Ga$_4$TeS$_3$ in P3m1, #156, -2.25% (0001) biaxial strain
functional: PET-MAD-S 1.6+D3(BJ) (machine-learned potential)
E$_{strain}$: 9.347 meV per atom
mean in-plane stress σ$_∥$ (positive = tensile): -2.973 GPa

Pb$_2$Ge$_2$STe$_3$ in R3m, #160, +2.4% (0001) biaxial strain
functional: GGA-PBEsol
E$_{strain}$: 7.591 meV per atom
mean in-plane stress σ$_∥$ (positive = tensile): 1.772 GPa

half-Heusler HfPtGe in F-43m, +2.4% biaxial strain in the (111) plane, other dimensions held
functional: PET-OMAD-S (machine-learned potential)
E$_{strain}$: 23.29 meV per atom
mean in-plane stress σ$_∥$ (positive = tensile): 7.751 GPa

Be$_4$Se$_3$O in P$\bar{4}$3m, #215, +2% uniaxial strain parallel to [110]
functional: GGA-PBEsol
E$_{strain}$: 2.753 meV per atom
tension-positive uniaxial stress: 3.154 GPa

GeSi$_3$ in P$\bar{6}$m2, #187, -1% (0001) biaxial strain
functional: r2SCAN-L
E$_{strain}$: 2.885 meV per atom
mean in-plane stress σ$_∥$ (positive = tensile): -2.325 GPa

Mg$_2$ZnO$_3$ in Immm, #71, applied [010]–[100] shear of +1.2%
functional: GGA-PBEsol
E$_{strain}$: 0.530 meV per atom
τ$_{shear}$: 1.483 GPa

tetragonal rutile stannic oxide, -1% (100) biaxial strain
functional: rigid-ion Morse (force field)
E$_{strain}$: 2.460 meV per atom
mean in-plane stress σ$_∥$ (positive = tensile): -3.322 GPa

CsIF$_6$ (cesium hexafluoroiodate(V)) in R$\bar{3}$, #148, +2% (10$\bar{1}$0) biaxial strain
functional: LDA
E$_{strain}$: 2.020 meV per atom
mean in-plane stress σ$_∥$ (positive = tensile): 0.957 GPa

Be2CdZn3Te6 in P3m1, +4.5% shear strain between [1-100] and [11-20]
functional: LDA
E$_{strain}$: 4.737 meV per atom
τ$_{shear}$: 1.302 GPa

Mg$_3$Sb$_2$ (magnesium antimonide) in P$\bar{3}$m1, #164, uniaxial ε_[0001] = +1.5%, ε$_⊥$ = 0
functional: GGA-PBEsol
E$_{strain}$: 1.430 meV per atom
tension-positive uniaxial stress: 1.185 GPa

Ga$_2$Al$_2$As$_3$Sb in Cmm2, #35, uniaxial ε_[010] = +3%, ε$_⊥$ = 0
functional: r²SCAN
E$_{strain}$: 8.412 meV per atom
tension-positive uniaxial stress: 3.587 GPa

Ga$_2$NAs in P3m1, #156, +1% (11$\bar{2}$0) biaxial strain
functional: GGA-PBEsol
E$_{strain}$: 1.540 meV per atom
mean in-plane stress σ$_∥$ (positive = tensile): 1.644 GPa

2H-molybdenum ditelluride, +0.5% uniaxial strain parallel to [11$\bar{2}$0]
functional: r2SCAN+rVV10
E$_{strain}$: 0.207 meV per atom
tension-positive uniaxial stress: 0.579 GPa

Mg$_3$BN$_3$ (magnesium boron nitride) in P4/mmm, #123, +0.8% (001) biaxial strain
functional: GGA-PBEsol
E$_{strain}$: 1.112 meV per atom
mean in-plane stress σ$_∥$ (positive = tensile): 2.140 GPa

BaCu$_2$GeSe$_4$ in I222, #23, +1.5% (001) biaxial strain
functional: rev-vdW-DF2
E$_{strain}$: 2.403 meV per atom
mean in-plane stress σ$_∥$ (positive = tensile): 0.963 GPa

SiO$_2$ (silicon dioxide) in P6$_3$22, #182, +0.8% uniaxial strain parallel to [0001]
functional: Vashishta (force field)
E$_{strain}$: 0.213 meV per atom
tension-positive uniaxial stress: 0.602 GPa

wurtzite beryllia in P6$_3$mc, #186, +2% (10$\bar{1}$0) biaxial strain, out-of-plane dimension fixed
functional: MS-B86bl
E$_{strain}$: 8.501 meV per atom
mean in-plane stress σ$_∥$ (positive = tensile): 9.769 GPa

CuAlSTe in Cc, +2% biaxial strain in the (001) plane
functional: PET-OMAD-S+D3(BJ) (machine-learned potential)
E$_{strain}$: 3.304 meV per atom
mean in-plane stress σ$_∥$ (positive = tensile): 1.249 GPa

Al$_4$PAsSb$_2$ in R3m, #160, applied [1$\bar{1}$00]–[11$\bar{2}$0] shear of +2.4%
functional: PET-MAD-S 1.6 (machine-learned potential)
E$_{strain}$: 1.434 meV per atom
τ$_{shear}$: 0.796 GPa

In$_2$AlGaP$_3$As in Cm, #8, +0.5% (010) biaxial strain
functional: MACE-MPA-0+D3(BJ) (machine-learned potential)
E$_{strain}$: 0.552 meV per atom
mean in-plane stress σ$_∥$ (positive = tensile): 0.742 GPa

Mg2CdZnTe4 in P-4m2, +2% biaxial strain in the (110) plane
functional: r²SCAN
E$_{strain}$: 3.478 meV per atom
mean in-plane stress σ$_∥$ (positive = tensile): 0.833 GPa

CaBi in P6$_3$/mmc, #194, -1.6% (0001) biaxial strain
functional: HSE06
remark: doubtful
E$_{strain}$: 5.145 meV per atom

Zn$_3$Cd$_2$In$_2$S$_8$ in F222, #22, -2.4% (001) biaxial strain
functional: LDA
E$_{strain}$: 6.098 meV per atom
mean in-plane stress σ$_∥$ (positive = tensile): -1.911 GPa

BaLaAgS3 in Cmcm, +3% uniaxial strain along [001]
functional: MACE-MPA-0 (machine-learned potential)
E$_{strain}$: 4.590 meV per atom
tension-positive uniaxial stress: 1.799 GPa